Crystal & System & Theory & Remark & Result \\
\hline
pristine monoclinic ZrO$_{2}$(-111) & surface Zr atom (bonded to 6 O, and to S of the adsorbate; 1.1 Å below the adsorbate-free surface's top heavy atom) beside intact adsorbed BuSH, adsorbed at an areal density of 0.75/nm² & r2SCAN on r2SCAN+rVV10 geometries & at best metastable, as a reacted form is lower & Bader effective charge of zirconium in the ground state 2.62 e; Zr Bader charge (core-hole state, incl. hole charge) 2.63 e \\
α-cristobalite SiO2(101) with 4.9 single silanols per nm² & Zr atom (in a molecule with no bond to the surface; bonded to 4 N) of intact adsorbed Zr(NEtMe)4, coverage 0.61 per nm² & r2SCAN on r2SCAN+rVV10 geometries & at best metastable, as a reacted form is lower & Bader effective charge of zirconium in the ground state 2.32 e; Zr Bader charge (core-hole state, incl. hole charge) 2.22 e; adsorbate's uptake of Bader electrons in response to core ionisation (overstates the charge transfer) 0.07 \\